We ran DFT-r2SCAN on CoNi12Ge3 (P4/mmm, #123) and found that its average net Bader charge per Co atom is 0.27 e, its average net Bader charge per Ni atom is -0.07 e and its average net Bader charge per Ge atom is 0.21 e.
We ran r2SCAN+rVV10 on La2BC (C2/m) and found that its average net Bader charge per La atom is 1.13 e, its average net Bader charge per B atom is 0.00 e and its average net Bader charge per C atom is -2.25 e.
We ran DFT-r2SCAN on ZrCuAl (Imm2, #44) and found that its average net Bader charge per Zr atom is 1.38 e, its average net Bader charge per Cu atom is -1.81 e and its average net Bader charge per Al atom is 0.43 e.
We ran DFT-r2SCAN on Ti4IrZn3 (P4/mmm, #123) and found that its average net Bader charge per Ti atom is 1.26 e, its average net Bader charge per Ir atom is -2.38 e and its average net Bader charge per Zn atom is -0.89 e.
We ran DFT-r2SCAN on BaNb2O6 (C2221) and found that its average net Bader charge per Ba atom is 1.67 e, its average net Bader charge per Nb atom is 2.86 e and its average net Bader charge per O atom is -1.23 e.
When Ag4In3Sn (Pmm2, #25) is calculated with DFT-r2SCAN, the average net Bader charge per Ag atom is -0.34 e, the average net Bader charge per In atom is 0.37 e and the average net Bader charge per Sn atom is 0.25 e.
When Y3NiSi3 (C2/m) is calculated with DFT-r2SCAN, the average net Bader charge per Y atom is 1.56 e, the average net Bader charge per Ni atom is -0.75 e and the average net Bader charge per Si atom is -1.31 e.
We ran r2SCAN+rVV10 on C8H8N8S2Zn (P-1) and found that its average net Bader charge per Zn atom is 1.32 e, its average net Bader charge per C atom is 0.75 e, its average net Bader charge per N atom is -1.11 e, its average net Bader charge per H atom is 0.14 e and its average net Bader charge per S atom is 0.23 e.
We ran r2SCAN+rVV10 on C17H16O4S (Cc, #9) and found that its average net Bader charge per C atom is 0.17 e, its average net Bader charge per H atom is 0.10 e, its average net Bader charge per O atom is -1.18 e and its average net Bader charge per S atom is 0.10 e.
We ran DFT-r2SCAN on AcPtH2 (R-3m, #166) and found that its average net Bader charge per Ac atom is 1.89 e, its average net Bader charge per Pt atom is -1.12 e and its average net Bader charge per H atom is -0.39 e.
We ran DFT-r2SCAN on Sr2LaRh4Sb3 (P-4m2, #115) and found that its average net Bader charge per Sr atom is 1.40 e, its average net Bader charge per La atom is 1.26 e, its average net Bader charge per Rh atom is -0.85 e and its average net Bader charge per Sb atom is -0.22 e.
We ran r2SCAN+U on CuMgO2 (I41/amd) and found that its average net Bader charge per Cu atom is 1.14 e, its average net Bader charge per Mg atom is 1.75 e and its average net Bader charge per O atom is -1.44 e.
We ran r2SCAN+U on RbSr2Cr2F11 (I4/mmm, #139) and found that its average net Bader charge per Rb atom is 0.94 e, its average net Bader charge per Sr atom is 1.75 e, its average net Bader charge per Cr atom is 2.03 e and its average net Bader charge per F atom is -0.77 e.
When C18H10N2SSe (Pmn2_1, #31) is calculated with r2SCAN+rVV10, the average net Bader charge per C atom is 0.08 e, the average net Bader charge per H atom is 0.07 e, the average net Bader charge per N atom is -1.28 e, the average net Bader charge per Se atom is 0.36 e and the average net Bader charge per S atom is 0.17 e.
We ran DFT-r2SCAN on LaGaTiO5 (C2/c, #15) and found that its average net Bader charge per La atom is 2.22 e, its average net Bader charge per Ga atom is 1.91 e, its average net Bader charge per Ti atom is 2.38 e and its average net Bader charge per O atom is -1.30 e.
We ran DFT-r2SCAN on Co2PdGa3 (P4/mmm, #123) and found that its average net Bader charge per Co atom is -0.30 e, its average net Bader charge per Pd atom is -0.55 e and its average net Bader charge per Ga atom is 0.39 e.
We ran r2SCAN+U on Ag2MnHCl6 (Pnnm, #58) and found that its average net Bader charge per Ag atom is 0.69 e, its average net Bader charge per Mn atom is 1.55 e, its average net Bader charge per H atom is 0.43 e and its average net Bader charge per Cl atom is -0.56 e.
We ran DFT-r2SCAN on Mg2Zn3Ga3 (Pmmm) and found that its average net Bader charge per Mg atom is 1.59 e, its average net Bader charge per Zn atom is -0.42 e and its average net Bader charge per Ga atom is -0.64 e.
When Au6ZnGa (P-1, #2) is calculated with DFT-r2SCAN, the average net Bader charge per Au atom is -0.25 e, the average net Bader charge per Zn atom is 0.67 e and the average net Bader charge per Ga atom is 0.81 e.
When CoCr3Te8 (C2/m, #12) is calculated with r2SCAN+rVV10, the average net Bader charge per Co atom is 0.20 e, the average net Bader charge per Cr atom is 0.91 e and the average net Bader charge per Te atom is -0.37 e.
We ran r2SCAN+rVV10 on RbMgAcBr6 (P-31c, #163) and found that its average net Bader charge per Rb atom is 0.86 e, its average net Bader charge per Mg atom is 1.72 e, its average net Bader charge per Ac atom is 2.18 e and its average net Bader charge per Br atom is -0.79 e.
When InGe2TaO8 (I-4m2, #119) is calculated with DFT-r2SCAN, the average net Bader charge per In atom is 2.10 e, the average net Bader charge per Ge atom is 2.47 e, the average net Bader charge per Ta atom is 3.10 e and the average net Bader charge per O atom is -1.27 e.
When NiTi2O5 (Cmcm, #63) is calculated with r2SCAN+U, the average net Bader charge per Ni atom is 1.38 e, the average net Bader charge per Ti atom is 2.38 e and the average net Bader charge per O atom is -1.23 e.
When ScRh3Al2 (P-3m1, #164) is calculated with DFT-r2SCAN, the average net Bader charge per Sc atom is 1.58 e, the average net Bader charge per Rh atom is -1.76 e and the average net Bader charge per Al atom is 1.85 e.